Simulation summary

With DFT-LDA, we obtain for Hf0.5Zr0.5O2 (polar orthorhombic Pca2₁) doped with Ho on 12.5% of the cation sublattice and charge-balanced by vacancies on 3.12% of O sites (stress-free, one Hf14Zr14Ho4O62 SQS, monodomain, 1 = long axis, 3 = polarization direction with fluorite as the nonpolar reference) (remark: not checked against measurements) a piezoelectric constant e31 of 0.54 C/m², a piezoelectric constant e32 of -1.06 C/m², a piezoelectric constant e15 of 0.30 C/m² and a piezoelectric constant e24 of 0.93 C/m².